{"compound": "MgPd2Al (221)", "space_group": "Fm-3m", "method": "DFT-r2SCAN", "workfunction [eV]": 4.1}
{"compound": "Hf12Ti5N18 (0001)", "space_group": "P-3m1", "method": "DFT-r2SCAN", "workfunction [eV]": 4.3}
{"compound": "LaRuIrSi2", "space_group": "I-4m2", "system": "(116) surface", "method": "DFT-PBEsol", "workfunction [eV]": 3.8}
{"compound": "Sc2PN (10-10)", "space_group": "P6_3/mmc", "method": "DFT-r2SCAN", "workfunction [eV]": 4.3}
{"compound": "VFePt2 (101)", "space_group": "P4/mmm", "method": "DFT-r2SCAN", "workfunction [eV]": 4.6}
{"compound": "Pt3Ge (301)", "space_group": "I4/mcm", "method": "DFT-r2SCAN", "workfunction [eV]": 5.0}
{"compound": "eta2-CuAl (51-1)", "method": "DFT-r2SCAN", "workfunction [eV]": 4.7}
{"compound": "Mg2ZrN2", "space_group": "P-3m1", "system": "(10-13) surface", "method": "r2SCAN+rVV10", "workfunction [eV]": 3.2}